Calculated properties

Calculations on Cs3TlGe2O7 [C2/c] with r2SCAN meta-GGA yield a mean net atomic charge of Cs from Bader analysis of 0.88 e, a mean net atomic charge of Tl from Bader analysis of 1.53 e, a mean net atomic charge of Ge from Bader analysis of 2.40 e and a mean net atomic charge of O from Bader analysis of -1.28 e.
Calculations on Li9SrCd3 [C2/m] with r2SCAN meta-GGA yield a plasma frequency of 4.15 eV, a Fermi velocity vF (rms) of 6.23 ×10⁵ m/s, a ρ·λ of 19.3 ×10⁻¹⁶ Ω m², a smallest principal plasma frequency of 3.70 eV, a plasma frequency along the direction where it is highest of 4.84 eV and a ρ0λ along the best axis of 15.8 ×10⁻¹⁶ Ω m².
With r2SCAN+U, we obtain for K2SrFeO4 [I-4] a shortest Fe–O distance of 1.80 Å, a shortest Sr–O distance of 2.40 Å and a shortest K–O distance of 2.63 Å.
Calculations on rubidium hexaiodoplatinate (Rb2PtI6) [Fm-3m] with r2SCAN+rVV10 yield a mean net atomic charge of Rb from Bader analysis of 0.85 e, a mean net atomic charge of Pt from Bader analysis of 0.14 e and a mean net atomic charge of I from Bader analysis of -0.31 e.
With r2SCAN+U, we obtain for Li2Cr2PaO7 [Cm] an electron density-of-states effective mass of 2.4 m₀, an electron effective density of states (Nc) at room temperature of 9.2e+19 cm^-3, a separation between the lowest conduction band and the next one of the same spin of 1.56 eV, an energy separation to the opposite-spin conduction band minimum of 1.81 eV, a hole eff. mass of 1.8 m₀ and an effective hole mass for density of states calculations of 2.5 m₀.
With r2SCAN + SOC, we obtain for Ba2CeThN4 [P2/m] a r2SCAN band gap with spin-orbit coupling of 0.00 eV.
With r2SCAN+rVV10, we obtain for C8H16CuIN2 [C2221] a N 2p electron count per atom (filled states) of 3.6, an occupied N 2p band center relative to the valence band maximum of -6.28 eV, a H 1s electron count per atom (filled states) of 0.6, an occupied H 1s band center relative to the valence band maximum of -6.38 eV, a Cu 3d electron count per atom (filled states) of 9.8 and an occupied Cu 3d band center relative to the valence band maximum of -1.23 eV.
Calculations on LaAtBr [Cmcm] with HSE06 hybrid DFT yield a calculated band gap in the presence of spin-orbit coupling of 0.00 eV.
Calculations on Pd4Al3Ge [R3] with r2SCAN meta-GGA yield a mean net atomic charge of Pd from Bader analysis of -1.40 e, a mean net atomic charge of Al from Bader analysis of 1.81 e and a mean net atomic charge of Ge from Bader analysis of 0.19 e.
With r2SCAN+rVV10, we obtain for Rb7O2Br3 [I4/mmm] a volume per atom of 33.8 Å3/atom.
Calculations on Ag2Mg2TeO6 [C2/m] with r2SCAN shifted to the HSE06 gap yield a RI at 589 nm (vibration direction 41° from a) of 1.93, an index of refraction at 589 nm for light polarized 32° from the c-axis of 1.93 and a RI at 589 nm (along b) of 1.94.
With HSE06 hybrid DFT, we obtain for C3H10BF4N [P21/m] a calculated minimum vertical gap between the valence and conduction bands of 10.06 eV and a calculated band gap in the presence of spin-orbit coupling of 10.04 eV.